Computed values

We ran r²SCAN on a complex of the O self-interstitial and the O self-interstitial in ferroelectric orthorhombic HfO₂ (lowest-energy configuration for each charge state) (remark: not checked against measurements) and found that its minimum principal component of the elastic dipole tensor for q = 0 (positive = expansive) is 12.7 eV, its middle principal value of the elastic dipole tensor Pij at q = 0 (positive = expands the crystal) is 13.4 eV and its elastic dipole tensor, max. principal value (q = 0, > 0 for expansion) is 26.7 eV. When a complex of a vacancy and interstitial F in diamond cubic Si (Fd3̄m) (lowest-energy configuration for each charge state) is calculated with HSE (remark: the spin is unsure), the P_min (q = -1, EF at VBM), lowest principal value of the elastic dipole tensor Pij (P > 0 for expansion) is -4.1 eV, the middle of the three eigenvalues of the elastic dipole P, charge state q = -1, Fermi level pinned at the VBM, P > 0 for expansion is -4.1 eV and the largest principal value of the elastic dipole tensor in charge state -1 with the Fermi level at the VBM (positive for lattice expansion) is 6.1 eV. When interstitial B in body-centered cubic Mo (at the global minimum of its migration energy profile) is calculated with GGA-PBEsol (remark: this method missed its lab check), the P_min, lowest principal value of the elastic dipole tensor Pij (P > 0 for expansion) is 11.4 eV, the intermediate eigenvalue of the elastic dipole tensor (positive for lattice expansion) is 11.4 eV and the largest principal value of the elastic dipole tensor (positive for lattice expansion) is 27.1 eV. When Fe at the Ti position in C54 TiSi₂ (Fddd) is calculated with GGA-PBEsol (remark: not checked against measurements), the P_min, lowest principal value of the elastic dipole tensor Pij (P > 0 for expansion) is -8.8 eV, the intermediate eigenvalue of the elastic dipole tensor (positive for lattice expansion) is -8.1 eV and the largest principal value of the elastic dipole tensor (positive for lattice expansion) is -7.1 eV. We ran HSE on a vacancy of Al in theta-Al2O3 (C2/m) (in its lowest form at each charge) (remark: the supercell may bias an open shell's anisotropy; not checked against measurements) and found that its P_min (q = -2, EF at VBM), lowest principal value of the elastic dipole tensor Pij (P > 0 for expansion) is -18.6 eV, its middle of the three eigenvalues of the elastic dipole P, charge state q = -2, Fermi level pinned at the VBM, P > 0 for expansion is 2.3 eV and its largest principal value of the elastic dipole tensor in charge state -2 with the Fermi level at the VBM (positive for lattice expansion) is 10.7 eV. When a complex of Al at the Si position and interstitial H in 4H-SiC (P6₃mc) (lowest-energy configuration for each charge state) is calculated with HSE (remark: not checked against measurements), the minimum principal component of the elastic dipole tensor for q = 0 (positive = expansive) is 5.7 eV, the middle principal value of the elastic dipole tensor Pij at q = 0 (positive = expands the crystal) is 9.6 eV and the elastic dipole tensor, max. principal value (q = 0, > 0 for expansion) is 12.3 eV. We ran r²SCAN on a complex of Ge at the Ga position and interstitial H in β-Ga₂O₃ (lowest-energy configuration for each charge state) (remark: not checked against measurements) and found that its minimum principal component of the elastic dipole tensor for q = 0 (positive = expansive) is -0.7 eV, its middle principal value of the elastic dipole tensor Pij at q = 0 (positive = expands the crystal) is 5.4 eV and its elastic dipole tensor, max. principal value (q = 0, > 0 for expansion) is 7.7 eV. When the Zn–vacancy pair in hcp Co (at the global minimum of its migration energy profile) is calculated with RPBE (remark: a rival form or path lies close; this method missed its lab check), the P_min, lowest principal value of the elastic dipole tensor Pij (P > 0 for expansion) is -1.9 eV, the intermediate eigenvalue of the elastic dipole tensor (positive for lattice expansion) is -0.3 eV and the largest principal value of the elastic dipole tensor (positive for lattice expansion) is -0.1 eV.